Calculated properties

At the HSE06-D3//r²SCAN+rVV10 level, Si2H6 adsorbed on α-cristobalite SiO2(101) with 4.9 Si-CH3 per nm² (coverage 0.61 per nm², intact) (remark: not checked against measurements) shows an electronic adsorption energy ΔE_ads, exothermic negative of -0.38 eV.
At the r²SCAN+rVV10 level, Pt(MeCp)Me3 adsorbed on amorphous Si3N4 with 4.3 NH2 and 4.3 NH per nm² (adsorbed without dissociation, 0.86/nm²) (remark: not checked against measurements; one small patch, and a learned potential made the glass; the surface is metastable, as it has a lower form) shows an electronic adsorption energy ΔE_ads, exothermic negative of -0.78 eV.
At the r²SCAN+rVV10 level, AlHMe2 adsorbed on hydroxylated anatase TiO2(001), with 4.7 terminal OH per nm² (adsorbed without dissociation, 0.78/nm²) (remark: not checked against measurements; the real surface's reconstruction is left out; counts from the monomer, though the vapour can be largely dimers; at best metastable, as a reacted form is lower in r2SCAN+rVV10) shows an electronic adsorption energy ΔE_ads, exothermic negative of -1.63 eV.
According to r²SCAN+rVV10, HCHO adsorbed on bare NiAl(110) (coverage 1.08 per nm², intact) (remark: this method missed its lab check) has an electronic adsorption energy ΔE_ads, exothermic negative of -1.36 eV.
According to RPBE-D3//r²SCAN+rVV10, CF3 adsorbed on hydroxylated monoclinic HfO2(-111), with 2.3 terminal OH and 2.3 bridging OH per nm² (coverage 0.76 per nm², intact) (remark: not checked against measurements; a bond of the surface opens) has an electronic adsorption energy ΔE_ads, exothermic negative of -0.51 eV.
According to RPA@PBEsol//r²SCAN+rVV10, SiMe3Cl adsorbed on hydroxylated monoclinic ZrO2(-111), with 4.5 bridging OH per nm² (coverage 0.75 per nm², intact) (remark: not checked against measurements; at best metastable, as a reacted form is lower in r2SCAN+rVV10) has an electronic adsorption energy ΔE_ads, exothermic negative of -0.51 eV.
At the optB88-vdW//rev-vdW-DF2 level, adsorbed C2H4 on N/Ti-terminated TiN(100) (remark: the same calculation in rev-vdW-DF2 missed its lab check) shows an adsorbate binding energy (negative = attractive) of -0.50 eV and a formation energy ΔEf with respect to gaseous CH4 and H2 of 1.81 eV.
According to RPBE-D3//r²SCAN+rVV10, Sn(NMe2)4 adsorbed on Si0.5Ge0.5(100)-(2×1), with one Cl on each dimer atom (adsorbed without dissociation, 0.82/nm²) (remark: not checked against measurements; the gap nearly closes, so it's sensitive to the cell and method; one random arrangement of the alloy) has an electronic adsorption energy ΔE_ads, exothermic negative of -0.56 eV.
According to rev-vdW-DF2, SiH2I2 surface species on a NiSi2(111) slab with silicon termination (remark: this method missed its lab check) has an adsorbate binding energy (negative = attractive) of -0.54 eV and a formation energy (gas-phase references: HI, SiH4, H2) of -1.88 eV.
According to rev-vdW-DF2//r²SCAN+rVV10, HfCl4 on pristine rutile-type GeO2(110) (adsorbed without dissociation, 0.93/nm²) (remark: not checked against measurements; depends on the slab's thickness) has an electronic adsorption energy ΔE_ads, exothermic negative of -1.83 eV.
According to rev-vdW-DF2, RhF3 on Si-terminated RhSi(011) in the MnP structure, indexed with b < a < c (remark: this method missed its lab check) has an adsorbate binding energy (negative = attractive) of -5.20 eV and an E_form (ref. Rh(s), HF(g), H2(g)) of -0.37 eV.
According to r²SCAN+rVV10//rev-vdW-DF2, dmbd adsorbed on Ru(0001) (dmbd: 2,3-dimethylbutadiene) (remark: the same calculation in rev-vdW-DF2 missed its lab check) has an adsorbate binding energy (negative = attractive) of -2.95 eV and a formation energy ΔEf with respect to gaseous CH4 and H2 of 3.56 eV.
At the r²SCAN+rVV10 level, an atomic F adsorbate on a free-standing single layer of MoS2 (0.72 adsorbates per nm²) (remark: not checked against measurements) shows an electronic adsorption energy ΔE_ads, exothermic negative of -1.39 eV and a ΔE_ads relative to ½ F2(g) of -0.53 eV.
At the r²SCAN+rVV10//rev-vdW-DF2 level, SiH3Cl adsorbed on the Mo (321) facet (remark: the same calculation in rev-vdW-DF2 missed its lab check; some starts fell apart, so it may be short-lived) shows an adsorbate binding energy (negative = attractive) of -2.59 eV and a formation energy (gas-phase references: SiH4, HCl, H2) of -3.38 eV.
According to optB88-vdW//rev-vdW-DF2, SiCl4 surface species on a Mo3Si(110) slab with silicon termination (remark: the same calculation in rev-vdW-DF2 missed its lab check) has an adsorbate binding energy (negative = attractive) of -0.54 eV and a formation energy (gas-phase references: HCl, SiH4, H2) of -3.80 eV.
According to RPA@PBEsol//r²SCAN+rVV10, SiCl4 adsorbed on GaN(0001), with NH2 on three in four of the top Ga atoms and NH3 on the rest (coverage 0.95 per nm², intact) (remark: not checked against measurements; the slab has an unscreened polarization field; at best metastable, as a reacted form is lower in r2SCAN+rVV10) has an electronic adsorption energy ΔE_ads, exothermic negative of -0.28 eV.
According to RPA+rSE@PBEsol//r²SCAN+rVV10, HF adsorbed on hydroxylated α-Al2O3(0001), with 15.3 bridging OH per nm² (coverage 0.73 per nm², intact) (remark: not checked against measurements) has an electronic adsorption energy ΔE_ads, exothermic negative of -0.86 eV.
According to HSE06-D3//r²SCAN+rVV10, W(CO)6 on mono-H-terminated Si(100)-(2×1), both dimer atoms carrying one H each (adsorbed without dissociation, 0.85/nm²) (remark: not checked against measurements) has an electronic adsorption energy ΔE_ads, exothermic negative of -0.57 eV.
According to r²SCAN+rVV10, HCOOH adsorbate on hexagonal La2O3(0001) bearing 10.0 OH per nm² from hydroxylation (adsorbed without dissociation, 0.83/nm²) (remark: not checked against measurements; one of several forms of this termination; the surface is metastable, as it has a lower form; at best metastable, as a reacted form is lower in r2SCAN+rVV10; a bond of the surface opens) has an electronic adsorption energy ΔE_ads, exothermic negative of -0.68 eV.
According to RPBE-D3//r²SCAN+rVV10, imidazole adsorbed on diamond(100)-(2×1), with one H on each dimer atom (adsorbed without dissociation, 0.99/nm²) (remark: not checked against measurements) has an electronic adsorption energy ΔE_ads, exothermic negative of -0.33 eV.
According to r²SCAN+rVV10, SiMe3(OMe) adsorbed on bare Ir(111) (adsorbed without dissociation, 0.98/nm²) (remark: this method missed its lab check) has an electronic adsorption energy ΔE_ads, exothermic negative of -0.89 eV.
According to RPBE-D3//r²SCAN+rVV10, AlMe3 adsorbed on bare MgO(100) (coverage 0.71 per nm², intact) (remark: not checked against measurements; counts from the monomer, though the vapour can be largely dimers) has an electronic adsorption energy ΔE_ads, exothermic negative of -1.97 eV.
At the optB88-vdW//rev-vdW-DF2 level, C2H2 surface species on an Al3Ti(110) slab with aluminum termination (remark: the same calculation in rev-vdW-DF2 missed its lab check) shows an adsorbate binding energy (negative = attractive) of -2.22 eV and a formation energy ΔEf with respect to gaseous CH4 and H2 of 2.21 eV.
At the RPA+rSE@PBEsol//r²SCAN+rVV10 level, SiCl4 on fluorinated cubic bixbyite Y2O3(111) with F_br at 3.1 nm⁻² (adsorbed without dissociation, 0.52/nm²) (remark: not checked against measurements; at best metastable, as a reacted form is lower in r2SCAN+rVV10) shows an electronic adsorption energy ΔE_ads, exothermic negative of -1.63 eV.